First-principles data

compound  symmetry  system  functional  theoretical Eg [eV]  lab value
LiI (lithium iodide)  P3̄m1, no. 164  -  r²SCAN+rVV10  4.69  LiI (NaCl structure, Fm-3m): band gap = 6.1 eV
Ta₂NbWO₆  R3, no. 146  -  MGGAC  0.00  -
Li₂MgBr₄  Cmmm, no. 65  +0.75% shear, axes [100] and [001]  PBE0  6.54  -
LaZr₂Ir₂  I4/mmm, no. 139  at a pressure of 2 GPa  mBEEF  0.00  -
SiBr3  R-3  at 2 GPa  r²SCAN+D3(BJ)  4.41  -
zinc blende magnesium selenide  -  -  RS-DDH  4.20  band gap = 4.05 eV (zinc blende, 300 K)
Ta₅Ru  Cmmm, no. 65  uniaxially strained by +1.5% along [100]  HSE06 hybrid DFT  0.00  -
Zr2Mo3Ir  R-3m  +1.5% shear strain between [11-20] and [1-100]  r2SCAN meta-GGA  0.00  -
Cd2Mg2STe2Se  Amm2  -  HSE06 hybrid DFT  1.99  -
HfZr₂PbO₈  I4̄2m, no. 121  -  mBJ  3.24  -
ZnInAlS₄  I4̄, no. 82  (100) in-plane biaxial strain of +3%  DD-RSH-CAM  3.77  -
La₂Y₂O₄TeSe  Amm2, no. 38  (001) in-plane biaxial strain of -2%  r2SCAN meta-GGA  2.58  -